Na3TeF (Pm-3m), ε_biax = -2.4% in the (001) plane, all other strains zero by LDA (remark: without LO-TO splitting) => highest optical phonon frequency at Γ 312 cm⁻¹
SrMg2AsBi (P3m1) by r²SCAN (remark: without LO-TO splitting) => highest optical phonon frequency at Γ 260 cm⁻¹
InSnSb (P3m1), +0.75% uniaxial strain parallel to [0001] by GGA-PBEsol (remark: without LO-TO splitting) => highest optical phonon frequency at Γ 122 cm⁻¹
TaAlSi (Fdd2) by PET-OMAD-S (machine-learned potential) (remark: without LO-TO splitting) => highest optical phonon frequency at Γ 400 cm⁻¹